Calculated properties

VWN2 (P6_3/mmc)
functional: DFT-LDA
remark: doubtful: it includes the strain energy of another functional's geometry
formation energy per atom: -1.35 eV/atom

GeSi3C3Sn (Pm), -2.4% biaxial strain in the (010) plane, other dimensions held
functional: DFT-LDA
DOS near EF (about ±0.2 eV): 0.076 states/eV per atom
E_strain: 20.16 meV atom⁻¹
average in-plane stress (σxx + σyy)/2 (tensile > 0): -10.27 GPa

orthorhombic magnesium silicon nitride, (010) in-plane biaxial strain of +1%
functional: RPBE
CBM effective mass: 0.35 m₀

PZO (PbZrO3) (P4mm), (100) in-plane biaxial strain of +3.6%
functional: DFT (PBEsol)
remark: doubtful
directional harmonic mean hole mass ⟨1/mh*⟩⁻¹: 0.568 m₀

MgKSb (P4/nmm), (001) in-plane biaxial strain of -1%
functional: DFT (PBE)
(001) out-of-plane strain: 0.764 %

NbVTiN3 (P3m1)
functional: PET-OMat-S (machine-learned potential)
mean atomic volume: 9.8 A^3/atom

TiHfSr2O6 (Pmm2)
functional: DFT (r2SCAN)
remark: doubtful
directional harmonic mean hole mass ⟨1/mh*⟩⁻¹: 1.323 m₀

chalcopyrite zinc germanium arsenide (I-42d), -2% axial strain in the [001] direction
functional: DFT (PBE)
a-axis length: 5.793 angstrom
lattice parameter c: 11.14 angstrom
crystal density: 5.115 g/cm3
average nearest-neighbor distance: 2.475 angstrom
shortest center-to-vertex distance in the As coordination polyhedron: 2.474 angstrom
maximum first-shell bond length around arsenic: 2.479 angstrom
experimental value: unstrained ZnGeAs2 (chalcopyrite, I-42d): a = 5.672, c = 11.153 Å (298 K), density = 5.32 g/cm³

Al6InSb5As2 (Imm2)
functional: optB88-vdW
remark: doubtful: it includes the strain energy of another functional's geometry
formation energy per atom: -0.30 eV/atom

ZrS2 (P-3m1)
functional: PET-MAD-S 1.6+D3(BJ) (machine-learned potential)
formation energy per atom: -1.90 eV/atom
experimental value: formation enthalpy = -1.995 eV/atom (hexagonal, 298 K)

rubidium cadmium trifluoride (RbCdF3) (Pm-3m), (110) in-plane biaxial strain of -2.25%
functional: WC
E_strain: 5.670 meV atom⁻¹
average in-plane stress (σxx + σyy)/2 (tensile > 0): -2.397 GPa

HgZnSeTe (Pmm2)
functional: PBE+D3(BJ)
mean atomic volume: 29.2 A^3/atom

ruthenium metal (Ru)
functional: DFT (PBEsol)
ρ0λ within the basal plane: 5.117 10⁻¹⁶ Ω m²
product of resistivity and electron mean free path along the c direction: 3.852 10⁻¹⁶ Ω m²

AlGaIn2S6 (Cm), (010) in-plane biaxial strain of +2%
functional: HSE06@PBE
calculated bandgap energy: 1.86 eV

PbRuO4 (Cmmm)
functional: MACE-MPA-0 (machine-learned potential)
bulk modulus: 106 GPa

ordered CoGe0.25Si0.75 (R3), +2% axial strain in the [11-20] direction
functional: DFT (r2SCAN)
lattice parameter c: 7.673 angstrom
crystal density: 7.418 g/cm3
average nearest-neighbor distance: 2.308 angstrom
shortest center-to-vertex distance in the Ge coordination polyhedron: 2.335 angstrom
maximum first-shell bond length around germanium: 2.806 angstrom
mean transverse strain ε_trans: -0.530 %